{"compound": "an O vacancy near the interface of amorphous Al2O3 on ZnO(11-20)", "system": "2.3 Å into the ZnO from interface 1, total charge 0, reaction: the O vacancy + H2 → 2 H on its cations", "method": "r2SCAN+rVV10", "remark": "one path at one site in one model; more than one step, with one saddle converged; not checked against measurements", "forward barrier [eV]": 0.23, "reverse barrier [eV]": 1.35}
{"compound": "a Ga dangling bond (backed by three N) near the interface of Al2SiO5 on GaN(0001)", "system": "0.9 Å into the GaN from interface 1, the Ga face, (0001), of GaN against Al2SiO5, total charge 0, reaction: Ga-H + H′2 → Ga-H′ + HH′", "method": "HISS", "remark": "one path at one site in one model; not checked against measurements", "forward barrier [eV]": 1.06, "reverse barrier [eV]": 0.80, "reaction energy (final less initial state) [eV]": 0.26}
{"compound": "SiO2 on Si0.75Ge0.25(001) strained to Si", "system": "Si dangling bond (backed by two Si and one Ge, a model of the Pb1 centre) near the interface, 1.0 Å into the Si0.75Ge0.25 from interface 1, total charge 0, reaction: Si• + H2S → Si-SH + H", "method": "hybrid DFT (HSE06)", "remark": "one path at one site in one model; the bonds that change differ from those named; an end point may not be fully relaxed; not checked against measurements", "forward barrier [eV]": 1.63, "reverse barrier [eV]": 0.15, "reaction energy (final less initial state) [eV]": 1.48}
{"compound": "near-interface Ge dangling bond with three Ge back-bonds at HfO2/Ge(001)", "system": "0.7 Å into the Ge from interface 2, the lower (001) face of Ge against HfO2, total charge 0, reaction: Ge-H + HF → Ge-F + H2", "method": "DFT (r2SCAN)", "remark": "one path at one site in one model; an end point may not be fully relaxed; more than one step, with one saddle converged; the path dips below its start; HSE06 and r2SCAN have different tops; not checked against measurements", "forward barrier [eV]": 1.36}
{"compound": "near-interface O dangling bond bonded to two Hf for a-HfO2 on 1L-MoS2", "system": "1.2 Å into the amorphous HfO2 from interface 1, total charge 0, reaction: O-H → bare O + H on a nearby anion", "method": "r2SCAN+rVV10", "remark": "one path at one site in one model; not checked against measurements", "forward barrier [eV]": 0.80}
{"compound": "O vacancy near the interface of SiO2 on the polar faces of GaN", "system": "2.8 Å into the amorphous SiO2 from interface 2, the N face, (000-1), of GaN against SiO2, total charge 0, reaction: Si-Si + H2 → Si-H + H-Si", "method": "RPBE", "remark": "one path at one site in one model; not checked against measurements", "forward barrier [eV]": 1.44, "reverse barrier [eV]": 2.28, "reaction energy (final less initial state) [eV]": -0.84}
{"compound": "a C dangling bond (backed by three Si) near the interface of SiO2 on the polar faces of 4H-SiC", "system": "0.8 Å into the 4H-SiC from interface 2, the C face, (000-1), of 4H-SiC against SiO2, total charge 0, reaction: C-H + NH3 → C-NH2 + H2", "method": "hybrid DFT (HSE06)", "remark": "one path at one site in one model; an end point may not be fully relaxed; not checked against measurements", "forward barrier [eV]": 4.89, "reverse barrier [eV]": 3.20, "reaction energy (final less initial state) [eV]": 1.69}
{"compound": "V_O defect in the interface region of SiO2 on Si(001)", "system": "0.0 Å into the Si from interface 1, total charge 0, reaction: Si-Si + NH3 → Si-NH2 + H-Si", "method": "r2SCAN+rVV10", "remark": "one path at one site in one model; the bonds that change differ from those named; may include a change elsewhere in the stack; more than one step, with one saddle converged; not checked against measurements", "forward barrier [eV]": 1.98, "reverse barrier [eV]": 1.38}